Simulation summary

- LiNbO3-type LiTaO3, niobium replacing lithium: DFT-HSE06 nearest-neighbour Nb–O distance, charge state -2 2.20 Å, Δr(Nb) from the lattice site, q = -2 0.41 Å